When ZrPd2In(1 1 0) surface (Fm-3m, cubic) (4.6 Å thick) is calculated with MS-PBEl (remark: doubtful: it includes the strain energy of another functional's geometry), the surface energy is 1.3 J/m². We ran TM on Y6C2PS3 (C2/m, monoclinic) and found that its density of states within about 0.4 eV of the Fermi level is 0.174 states/eV per atom.